Relaxed structures from a DFT study of the reaction SiCl4 → SiCl3* + Cl* (dissociative adsorption) on bare Ir(111)

They can include metastable forms and reference structures, such as a clean host or a free molecule. Learned potentials proposed many of the starting structures, and made any amorphous part.

A slab (Cl4Ir64Si), relaxed in r2SCAN+rVV10 with the first 32 atoms held:
69
Lattice="10.8437 0 0 -5.4218 9.3909 0 0 0 25" pbc="T T F"
Ir 0 1.565 6
Ir 2.711 1.565 6
Ir 5.422 1.565 6
Ir 8.133 1.565 6
Ir -1.355 3.913 6
Ir 1.355 3.913 6
Ir 4.066 3.913 6
Ir 6.777 3.913 6
Ir -2.711 6.261 6
Ir 0 6.261 6
Ir 2.711 6.261 6
Ir 5.422 6.261 6
Ir -4.066 8.608 6
Ir -1.355 8.608 6
Ir 1.355 8.608 6
Ir 4.066 8.608 6
Ir 1.355 0.783 8.213
Ir 4.066 0.783 8.213
Ir 6.777 0.783 8.213
Ir 9.488 0.783 8.213
Ir 0 3.13 8.213
Ir 2.711 3.13 8.213
Ir 5.422 3.13 8.213
Ir 8.133 3.13 8.213
Ir -1.356 5.478 8.213
Ir 1.355 5.478 8.213
Ir 4.066 5.478 8.213
Ir 6.777 5.478 8.213
Ir -2.711 7.826 8.213
Ir 0 7.826 8.213
Ir 2.711 7.826 8.213
Ir 5.422 7.826 8.213
Ir 2.709 0 10.392
Ir 5.419 0.001 10.391
Ir 8.13 0.001 10.392
Ir 10.841 0.002 10.391
Ir 1.354 2.35 10.398
Ir 4.063 2.35 10.398
Ir 6.775 2.349 10.391
Ir 9.485 2.349 10.391
Ir -0.004 4.697 10.391
Ir 2.708 4.696 10.398
Ir 5.421 4.698 10.391
Ir 8.13 4.698 10.388
Ir -1.359 7.044 10.389
Ir 1.353 7.045 10.39
Ir 4.064 7.045 10.391
Ir 6.775 7.044 10.389
Ir -0.005 1.562 12.568
Ir 2.712 1.561 12.575
Ir 5.427 1.562 12.568
Ir 8.134 1.565 12.569
Ir -1.359 3.911 12.566
Ir 1.353 3.915 12.576
Ir 4.071 3.915 12.576
Ir 6.782 3.912 12.566
Ir -2.71 6.26 12.569
Ir 0 6.264 12.565
Ir 2.712 6.266 12.567
Ir 5.424 6.264 12.566
Ir -4.068 8.605 12.566
Ir -1.352 8.605 12.566
Ir 1.356 8.608 12.569
Ir 4.067 8.608 12.569
Cl 2.723 1.217 15.817
Cl 1.041 4.065 15.82
Cl 4.348 4.097 15.834
Si 2.702 3.125 16.502
Cl 2.692 3.117 18.52

A slab (Cl4Ir64Si), relaxed in r2SCAN+rVV10 with the first 32 atoms held:
69
Lattice="10.8437 0 0 -5.4218 9.3909 0 0 0 25" pbc="T T F"
Ir 0 1.565 6
Ir 2.711 1.565 6
Ir 5.422 1.565 6
Ir 8.133 1.565 6
Ir -1.355 3.913 6
Ir 1.355 3.913 6
Ir 4.066 3.913 6
Ir 6.777 3.913 6
Ir -2.711 6.261 6
Ir 0 6.261 6
Ir 2.711 6.261 6
Ir 5.422 6.261 6
Ir -4.066 8.608 6
Ir -1.355 8.608 6
Ir 1.355 8.608 6
Ir 4.066 8.608 6
Ir 1.355 0.783 8.213
Ir 4.066 0.783 8.213
Ir 6.777 0.783 8.213
Ir 9.488 0.783 8.213
Ir 0 3.13 8.213
Ir 2.711 3.13 8.213
Ir 5.422 3.13 8.213
Ir 8.133 3.13 8.213
Ir -1.356 5.478 8.213
Ir 1.355 5.478 8.213
Ir 4.066 5.478 8.213
Ir 6.777 5.478 8.213
Ir -2.711 7.826 8.213
Ir 0 7.826 8.213
Ir 2.711 7.826 8.213
Ir 5.422 7.826 8.213
Ir 2.708 0 10.39
Ir 5.418 0.001 10.389
Ir 8.13 0.001 10.392
Ir 10.842 0.001 10.389
Ir 1.353 2.349 10.392
Ir 4.064 2.349 10.393
Ir 6.775 2.349 10.392
Ir 9.486 2.349 10.392
Ir -0.003 4.697 10.393
Ir 2.708 4.697 10.403
Ir 5.42 4.697 10.393
Ir 8.13 4.698 10.389
Ir -4.068 7.045 10.39
Ir -1.359 7.045 10.389
Ir 1.352 7.045 10.393
Ir 4.064 7.044 10.394
Ir -0.002 1.562 12.567
Ir 2.712 1.56 12.566
Ir 5.425 1.563 12.567
Ir 8.134 1.565 12.571
Ir -1.359 3.912 12.567
Ir 1.352 3.91 12.575
Ir 4.071 3.91 12.577
Ir 6.781 3.912 12.567
Ir -2.71 6.26 12.568
Ir -0.004 6.263 12.565
Ir 2.712 6.264 12.576
Ir 5.427 6.263 12.567
Ir -4.066 8.608 12.568
Ir -1.355 8.608 12.568
Ir 1.355 8.612 12.566
Ir 4.068 8.611 12.567
Cl 1.046 3.714 15.829
Cl 4.353 3.776 15.841
Cl 2.648 6.608 15.801
Si 2.679 4.707 16.502
Cl 2.669 4.733 18.52

A slab (Cl4Ir64Si), relaxed in r2SCAN+rVV10 with the first 32 atoms held:
69
Lattice="10.8437 0 0 -5.4218 9.3909 0 0 0 25" pbc="T T F"
Ir 0 1.565 6
Ir 2.711 1.565 6
Ir 5.422 1.565 6
Ir 8.133 1.565 6
Ir -1.355 3.913 6
Ir 1.355 3.913 6
Ir 4.066 3.913 6
Ir 6.777 3.913 6
Ir -2.711 6.261 6
Ir 0 6.261 6
Ir 2.711 6.261 6
Ir 5.422 6.261 6
Ir -4.066 8.608 6
Ir -1.355 8.608 6
Ir 1.355 8.608 6
Ir 4.066 8.608 6
Ir 1.355 0.783 8.213
Ir 4.066 0.783 8.213
Ir 6.777 0.783 8.213
Ir 9.488 0.783 8.213
Ir 0 3.13 8.213
Ir 2.711 3.13 8.213
Ir 5.422 3.13 8.213
Ir 8.133 3.13 8.213
Ir -1.356 5.478 8.213
Ir 1.355 5.478 8.213
Ir 4.066 5.478 8.213
Ir 6.777 5.478 8.213
Ir -2.711 7.826 8.213
Ir 0 7.826 8.213
Ir 2.711 7.826 8.213
Ir 5.422 7.826 8.213
Ir -0.001 0.001 10.388
Ir 2.708 0 10.39
Ir 5.419 0.001 10.389
Ir 8.13 0.001 10.392
Ir 1.353 2.349 10.393
Ir 4.064 2.348 10.392
Ir 6.775 2.349 10.392
Ir 9.486 2.349 10.392
Ir -2.713 4.698 10.389
Ir -0.002 4.697 10.393
Ir 2.709 4.697 10.403
Ir 5.42 4.697 10.392
Ir -4.068 7.045 10.39
Ir -1.359 7.045 10.39
Ir 1.353 7.044 10.394
Ir 4.064 7.044 10.393
Ir -0.002 1.562 12.567
Ir 2.712 1.56 12.566
Ir 5.425 1.562 12.567
Ir 8.133 1.565 12.571
Ir -1.359 3.912 12.567
Ir 1.353 3.91 12.577
Ir 4.071 3.91 12.574
Ir 6.781 3.912 12.567
Ir -2.71 6.26 12.568
Ir -0.004 6.263 12.566
Ir 2.712 6.265 12.577
Ir 5.427 6.263 12.566
Ir -4.066 8.608 12.568
Ir -1.355 8.608 12.568
Ir 1.355 8.612 12.567
Ir 4.068 8.612 12.567
Cl 1.086 3.719 15.812
Cl 4.393 3.725 15.85
Cl 2.733 6.586 15.809
Si 2.731 4.681 16.502
Cl 2.706 4.698 18.52

A slab (Cl4Ir64Si), relaxed in r2SCAN+rVV10 with the first 32 atoms held:
69
Lattice="10.8437 0 0 -5.4218 9.3909 0 0 0 25" pbc="T T F"
Ir 0 1.565 6
Ir 2.711 1.565 6
Ir 5.422 1.565 6
Ir 8.133 1.565 6
Ir -1.356 3.913 6
Ir 1.356 3.913 6
Ir 4.066 3.913 6
Ir 6.777 3.913 6
Ir -2.711 6.261 6
Ir 0 6.261 6
Ir 2.711 6.261 6
Ir 5.422 6.261 6
Ir -4.066 8.608 6
Ir -1.356 8.608 6
Ir 1.356 8.608 6
Ir 4.066 8.608 6
Ir 1.356 0.783 8.214
Ir 4.066 0.783 8.214
Ir 6.777 0.783 8.214
Ir 9.488 0.783 8.214
Ir 0 3.13 8.214
Ir 2.711 3.13 8.214
Ir 5.422 3.13 8.214
Ir 8.133 3.13 8.214
Ir -1.356 5.478 8.214
Ir 1.356 5.478 8.214
Ir 4.066 5.478 8.214
Ir 6.777 5.478 8.214
Ir -2.711 7.826 8.214
Ir 0 7.826 8.214
Ir 2.711 7.826 8.214
Ir 5.422 7.826 8.214
Ir 2.709 -0.001 10.392
Ir 5.419 0.001 10.392
Ir 8.13 0.001 10.393
Ir 10.841 0.002 10.391
Ir 1.354 2.35 10.399
Ir 4.063 2.35 10.399
Ir 6.775 2.349 10.392
Ir 9.485 2.35 10.392
Ir -0.004 4.697 10.391
Ir 2.709 4.696 10.399
Ir 5.421 4.698 10.392
Ir 8.13 4.698 10.389
Ir -1.359 7.044 10.389
Ir 1.353 7.045 10.391
Ir 4.064 7.045 10.391
Ir 6.775 7.045 10.389
Ir -0.005 1.562 12.568
Ir 2.712 1.56 12.576
Ir 5.427 1.562 12.568
Ir 8.133 1.564 12.57
Ir -1.359 3.911 12.567
Ir 1.353 3.915 12.576
Ir 4.071 3.915 12.576
Ir 6.782 3.912 12.567
Ir -2.71 6.26 12.569
Ir -0.001 6.263 12.566
Ir 2.712 6.266 12.568
Ir 5.424 6.264 12.567
Ir -4.068 8.605 12.567
Ir -1.352 8.605 12.567
Ir 1.356 8.608 12.57
Ir 4.067 8.608 12.57
Cl 2.714 1.227 15.823
Cl 1.061 4.092 15.818
Cl 4.368 4.092 15.829
Si 2.712 3.137 16.501
Cl 2.705 3.136 18.52

A slab (Cl4Ir64Si), relaxed in r2SCAN+rVV10 with the first 32 atoms held:
69
Lattice="10.8437 0 0 -5.4218 9.3909 0 0 0 25" pbc="T T F"
Ir 0 1.565 6
Ir 2.711 1.565 6
Ir 5.422 1.565 6
Ir 8.133 1.565 6
Ir -1.355 3.913 6
Ir 1.355 3.913 6
Ir 4.066 3.913 6
Ir 6.777 3.913 6
Ir -2.711 6.261 6
Ir 0 6.261 6
Ir 2.711 6.261 6
Ir 5.422 6.261 6
Ir -4.066 8.608 6
Ir -1.355 8.608 6
Ir 1.355 8.608 6
Ir 4.066 8.608 6
Ir 1.355 0.783 8.213
Ir 4.066 0.783 8.213
Ir 6.777 0.783 8.213
Ir 9.488 0.783 8.213
Ir 0 3.13 8.213
Ir 2.711 3.13 8.213
Ir 5.422 3.13 8.213
Ir 8.133 3.13 8.213
Ir -1.356 5.478 8.213
Ir 1.355 5.478 8.213
Ir 4.066 5.478 8.213
Ir 6.777 5.478 8.213
Ir -2.711 7.826 8.213
Ir 0 7.826 8.213
Ir 2.711 7.826 8.213
Ir 5.422 7.826 8.213
Ir -0.001 0.005 10.381
Ir -1.337 2.345 10.422
Ir 4.039 2.335 10.42
Ir 6.772 2.349 10.38
Ir 1.35 2.357 10.39
Ir -2.71 4.702 10.379
Ir -0.002 4.703 10.39
Ir 2.704 4.702 10.386
Ir 5.419 4.697 10.382
Ir -1.35 7.042 10.409
Ir 1.344 7.043 10.392
Ir 4.057 7.043 10.388
Ir -4.063 7.072 10.422
Ir -2.704 9.385 10.413
Ir -0.009 9.38 10.406
Ir 2.704 9.387 10.384
Ir -0.045 1.589 12.588
Ir 2.747 1.602 12.59
Ir 5.441 1.587 12.56
Ir 8.12 1.569 12.564
Ir -1.371 3.913 12.563
Ir 1.364 3.942 12.559
Ir 4.079 3.925 12.565
Ir 6.776 3.911 12.56
Ir -2.734 6.233 12.559
Ir 5.418 6.248 12.565
Ir 2.728 6.258 12.567
Ir -4.082 8.563 12.588
Ir -1.333 8.611 12.627
Ir 1.384 8.625 12.558
Ir 4.041 8.593 12.557
Ir 0.012 6.247 12.679
Cl 1.329 0.8 14.484
Si -0.132 6.561 14.918
Cl -1.216 8.447 15.135
Cl -1.258 5.267 16.05
Cl 1.575 6.903 16.012

A slab (Cl4Ir64Si), relaxed in r2SCAN+rVV10 with the first 32 atoms held:
69
Lattice="10.8437 0 0 -5.4218 9.3909 0 0 0 25" pbc="T T F"
Ir 0 1.565 6
Ir 2.711 1.565 6
Ir 5.422 1.565 6
Ir 8.133 1.565 6
Ir -1.355 3.913 6
Ir 1.355 3.913 6
Ir 4.066 3.913 6
Ir 6.777 3.913 6
Ir -2.711 6.261 6
Ir 0 6.261 6
Ir 2.711 6.261 6
Ir 5.422 6.261 6
Ir -4.066 8.608 6
Ir -1.355 8.608 6
Ir 1.355 8.608 6
Ir 4.066 8.608 6
Ir 1.355 0.783 8.213
Ir 4.066 0.783 8.213
Ir 6.777 0.783 8.213
Ir 9.488 0.783 8.213
Ir 0 3.13 8.213
Ir 2.711 3.13 8.213
Ir 5.422 3.13 8.213
Ir 8.133 3.13 8.213
Ir -1.356 5.478 8.213
Ir 1.355 5.478 8.213
Ir 4.066 5.478 8.213
Ir 6.777 5.478 8.213
Ir -2.711 7.826 8.213
Ir 0 7.826 8.213
Ir 2.711 7.826 8.213
Ir 5.422 7.826 8.213
Ir 0 0.001 10.382
Ir -1.336 2.343 10.424
Ir 4.041 2.337 10.417
Ir 6.775 2.35 10.381
Ir 1.351 2.356 10.386
Ir -2.709 4.699 10.383
Ir 0.001 4.706 10.391
Ir 2.703 4.71 10.409
Ir 5.418 4.698 10.383
Ir -1.351 7.04 10.39
Ir 1.349 7.043 10.407
Ir 4.052 7.04 10.409
Ir -4.062 7.068 10.423
Ir -2.708 9.387 10.389
Ir -0.002 9.386 10.382
Ir 2.705 9.385 10.387
Ir -0.04 1.584 12.589
Ir 2.755 1.586 12.59
Ir 5.435 1.57 12.563
Ir 8.119 1.567 12.566
Ir -1.376 3.911 12.566
Ir 1.356 3.916 12.551
Ir 4.092 3.909 12.561
Ir 6.778 3.91 12.562
Ir -2.711 6.248 12.564
Ir 5.435 6.244 12.563
Ir 2.735 6.258 12.635
Ir -4.064 8.563 12.594
Ir -1.328 8.599 12.559
Ir 1.357 8.641 12.56
Ir 4.046 8.609 12.553
Ir -0.013 6.254 12.681
Cl 1.359 0.786 14.486
Si 0.358 6.192 14.916
Cl 2.527 6.296 15.147
Cl -0.1 4.476 15.961
Cl -0.303 7.742 16.093

A slab (Cl4Ir64Si), relaxed in r2SCAN+rVV10 with the first 32 atoms held:
69
Lattice="10.8437 0 0 -5.4218 9.3909 0 0 0 25" pbc="T T F"
Ir 0 1.565 6
Ir 2.711 1.565 6
Ir 5.422 1.565 6
Ir 8.133 1.565 6
Ir -1.355 3.913 6
Ir 1.355 3.913 6
Ir 4.066 3.913 6
Ir 6.777 3.913 6
Ir -2.711 6.261 6
Ir 0 6.261 6
Ir 2.711 6.261 6
Ir 5.422 6.261 6
Ir -4.066 8.608 6
Ir -1.355 8.608 6
Ir 1.355 8.608 6
Ir 4.066 8.608 6
Ir 1.355 0.783 8.213
Ir 4.066 0.783 8.213
Ir 6.777 0.783 8.213
Ir 9.488 0.783 8.213
Ir 0 3.13 8.213
Ir 2.711 3.13 8.213
Ir 5.422 3.13 8.213
Ir 8.133 3.13 8.213
Ir -1.356 5.478 8.213
Ir 1.355 5.478 8.213
Ir 4.066 5.478 8.213
Ir 6.777 5.478 8.213
Ir -2.711 7.826 8.213
Ir 0 7.826 8.213
Ir 2.711 7.826 8.213
Ir 5.422 7.826 8.213
Ir -0.006 0.01 10.389
Ir 2.707 0.028 10.42
Ir 5.421 0.002 10.382
Ir 8.131 0.01 10.384
Ir -1.36 2.359 10.393
Ir 1.349 2.351 10.39
Ir 4.066 2.351 10.389
Ir 6.78 2.36 10.405
Ir 0.011 4.683 10.422
Ir 2.704 4.693 10.391
Ir 5.411 4.68 10.446
Ir 8.13 4.694 10.404
Ir -1.359 7.04 10.378
Ir 1.347 7.04 10.389
Ir 4.063 7.045 10.381
Ir 6.779 7.038 10.386
Ir -0.022 1.537 12.561
Ir 2.71 1.514 12.595
Ir 5.437 1.53 12.556
Ir 8.133 1.532 12.559
Ir 1.327 3.938 12.582
Ir 4.085 3.934 12.59
Ir 6.768 3.911 12.631
Ir -2.714 6.292 12.557
Ir -0.001 6.281 12.563
Ir 2.711 6.299 12.56
Ir 5.418 6.287 12.563
Ir -4.074 8.596 12.565
Ir -1.349 8.599 12.562
Ir 1.354 8.605 12.566
Ir 4.067 8.603 12.565
Ir -1.356 3.913 12.673
Cl 2.72 3.129 14.497
Si -1.705 3.93 14.912
Cl 6.968 3.883 15.151
Cl -1.084 2.315 16.026
Cl -1.174 5.585 16.011

A slab (Cl4Ir64Si), relaxed in r2SCAN+rVV10 with the first 32 atoms held:
69
Lattice="10.8437 0 0 -5.4218 9.3909 0 0 0 25" pbc="T T F"
Ir 0 1.565 6
Ir 2.711 1.565 6
Ir 5.422 1.565 6
Ir 8.133 1.565 6
Ir -1.356 3.913 6
Ir 1.356 3.913 6
Ir 4.066 3.913 6
Ir 6.777 3.913 6
Ir -2.711 6.261 6
Ir 0 6.261 6
Ir 2.711 6.261 6
Ir 5.422 6.261 6
Ir -4.066 8.608 6
Ir -1.356 8.608 6
Ir 1.356 8.608 6
Ir 4.066 8.608 6
Ir 1.356 0.783 8.214
Ir 4.066 0.783 8.214
Ir 6.777 0.783 8.214
Ir 9.488 0.783 8.214
Ir 0 3.13 8.214
Ir 2.711 3.13 8.214
Ir 5.422 3.13 8.214
Ir 8.133 3.13 8.214
Ir -1.356 5.478 8.214
Ir 1.356 5.478 8.214
Ir 4.066 5.478 8.214
Ir 6.777 5.478 8.214
Ir -2.711 7.826 8.214
Ir 0 7.826 8.214
Ir 2.711 7.826 8.214
Ir 5.422 7.826 8.214
Ir -0.003 0.007 10.388
Ir 2.703 0.006 10.384
Ir 5.417 0.001 10.385
Ir 8.132 0.005 10.382
Ir -1.355 2.346 10.407
Ir 4.056 2.347 10.387
Ir 6.781 2.349 10.387
Ir 1.343 2.371 10.428
Ir -2.705 4.687 10.411
Ir -0.009 4.688 10.411
Ir 2.705 4.693 10.386
Ir 5.42 4.697 10.38
Ir -1.337 7.03 10.42
Ir 1.353 7.043 10.386
Ir 4.042 7.041 10.424
Ir -4.07 7.052 10.386
Ir 2.727 1.552 12.567
Ir 5.417 1.565 12.566
Ir 8.099 1.552 12.557
Ir -1.391 3.914 12.629
Ir 1.385 3.884 12.58
Ir 4.1 3.897 12.559
Ir 6.757 3.915 12.56
Ir -2.732 6.278 12.563
Ir -0.038 6.301 12.589
Ir 2.754 6.286 12.591
Ir 5.434 6.259 12.565
Ir -4.061 8.602 12.563
Ir -1.364 8.62 12.565
Ir 1.347 8.643 12.555
Ir 4.067 8.604 12.563
Ir 0.003 1.541 12.677
Cl 1.41 5.526 14.481
Si -0.26 1.793 14.916
Cl -1.365 3.67 15.136
Cl 9.396 0.468 15.955
Cl 1.384 2.087 16.112
